[HSE] slab of Al0.25Ga0.75N with Si3N4-covered polar faces, Al atom (bonded to 4 N at 1.88 to 1.91 Å; 4.5 Å from the defect's centre; 5.8 Å into the Al0.25Ga0.75N from the interface at the metal face (0001) of Al0.25Ga0.75N) at interstitial H (charge +1; 3.9 Å into the Al0.25Ga0.75N from the interface at the metal face (0001) of Al0.25Ga0.75N) in a stack (remark: one small model of the interface): intrinsic-atomic-orbital (IAO) charge of Al (ground state) = 1.08 e
[HSE] o-Hf0.5Zr0.5O2(100) on a-SiO2, added Al atom (bonded to 5 O at 1.72 to 1.95 Å; 0.2 Å into the amorphous SiO2 from the interface) at an O vacancy with 2 Al in place of Zr and Hf beside it (charge -2; 0.8 Å into the orthorhombic Hf0.5Zr0.5O2 from the interface) in a stack (remark: one small model of the interface; the alloy is an ordered stand-in; includes a wider rearrangement of the stack; atoms move off their sites): intrinsic-atomic-orbital (IAO) charge of Al (ground state) = 1.26 e